| compound | system | method | remark | mean Born effective charge of O along a [e] | mean Born effective charge of O along b [e] | mean Born effective charge of O along c [e] |
|---|---|---|---|---|---|---|
| perovskite BaZrO3 with 1 Mg_Zr and 2 Nb_Zr substitutions in 8 formula units | most favorable arrangement found, cell and ions relaxed, space group P4/m, referred to pseudo-cubic axes a ≤ b ≤ c | PBEsol on r2SCAN+rVV10 geometries | not checked against measurements; its symmetry isn't settled | -2.91 | -2.90 | -2.90 |
| rock-salt MgO with 2 Cd for Mg in 16 formula units | one quasi-random cell, stress-free, space group Fmmm, pseudocubic axes a ≤ b ≤ c | PBEsol on r2SCAN+rVV10 geometries | not checked against measurements | -2.03 | -2.03 | -2.03 |
| (La, Na) co-doped Ruddlesden-Popper Sr5Ti4O13 (1 La and 1 Na on Sr sites per 2 formula units) | lowest-energy configuration found, zero stress, SG P1, ideal RP-cell axes a ≤ b | PBEsol on r2SCAN+rVV10 geometries | not checked against measurements | -3.08 | -3.08 | -2.79 |
| perovskite BaZrO3 with 1 La for Ba and 1 Na for Ba in 8 formula units | lowest arrangement found, stress-free, space group P-4m2, pseudocubic axes a ≤ b ≤ c | PBEsol on r2SCAN+rVV10 geometries | not checked against measurements | -2.92 | -2.92 | -2.88 |
| (111) MgO/ZnO superlattice in the rock-salt structure | (m, n) = (2, 1) cation planes, stress σ = 0, SG P-3m1, pc axes a ≤ b ≤ c | PBEsol on r2SCAN+rVV10 geometries | not checked against measurements | -2.09 | -2.09 | -2.09 |
| perovskite BaTiO3 with 4 Sr for Ba and 4 Hf for Ti in 8 formula units | one quasi-random cell, stress-free, space group P1, pseudocubic axes a ≤ b ≤ c | PBEsol on r2SCAN+rVV10 geometries | not checked against measurements | -2.92 | -2.89 | -2.90 |
| perovskite SrTiO3:Bi,Sc (2 Bi_Sr + 2 Sc_Ti per 8 f.u.) | one SQS supercell, zero stress, Cc symmetry, apc ≤ bpc ≤ cpc | PBEsol on r2SCAN+rVV10 geometries | not checked against measurements | -2.96 | -2.90 | -2.90 |